First-principles data

rev-vdW-DF2 run on HCN(ads) on (Al,Co)-terminated CoAl(110) with AlCl(ads) already present at 3.3 nm⁻², lateral cell area: 0.91 nm² finished: shortest C–Co bond length between adsorbate and surface = 2.02 Å, shortest C–Al bond length between adsorbate and surface = 2.17 Å, shortest N–Al bond length between adsorbate and surface = 1.85 Å, shortest N–Co bond length between adsorbate and surface = 1.99 Å, intra-adsorbate C–H bond length = 1.10 Å, intra-adsorbate C–N bond length = 1.31 Å
r2SCAN meta-GGA run on ordered ZnSe0.25S0.75 [No. 215], As interstitial (As(i)), atomically ordered alloy (remark: the spin is unsure; a lower state may be missing; the guest may have taken a host atom's site) finished: unpaired-spin count for q = +3 = 0.0
r2SCAN meta-GGA run on ZrSi2 [Cmcm], free-standing 1.32 nm diameter [100] nanowire, 30 atoms per repeat, as Zr10Si20, 300 K, current along the wire, by projection on atomic spheres (remark: partly reconstructed from the ideal cut) finished: proportion of the total ballistic conductance G_bal on atoms with reduced coordination = 77.0 %
ωB97M-V/C-PCM//B3LYP-D4 run on Si-C bond-breaking step in wet etching of low-k SiCOH (modeled by the Si(OH)3-CH3 cluster) by aqueous HF2⁻, 6 extra explicit H2O, [etchant] = 1 M, associative alternative to the lowest pathway found (remark: this method missed its lab check) finished: effective activation Gibbs energy at 25 °C (maximum rise above the lowest preceding minimum, reactants included) = 158.1 kJ/mol
RPBE on r²SCAN geometries run on tungsten semicarbide [No. 162], diffusion of interstitial In (remark: not checked against measurements) finished: activation energy for migration within the (001) plane = 0.90 eV, migration barrier in all three dimensions = 2.32 eV, dissolution energy of In at the rate-limiting saddle point (reference: bulk indium) = 8.91 eV
r²SCAN+rVV10 run on a single In adatom at a B step (with a triangular microfacet) of Cu(111) finished: adsorption energy difference between the foot of the step and the terrace (step minus terrace, negative if the step is favored) = -0.605 eV
r²SCAN + T-matrix and Boltzmann transport run on IGZO [No. 160], Y substitutional on In (Y(In)), ordered crystal model, 1E20/cm3 uncharged defects, 300 K, relaxation-time approx. (remark: this method missed its lab check; the real, disordered material conducts heat much less well) finished: Λph at 50% cumulative κph = 150 nm
RPBE on rescaled r²SCAN geometries run on platinum dialuminide [No. 225], freestanding 2.29-nm-thick (110)-oriented thin film, 11-layer slab (remark: this method missed its lab check on elements' work functions) finished: work function = 4.40 eV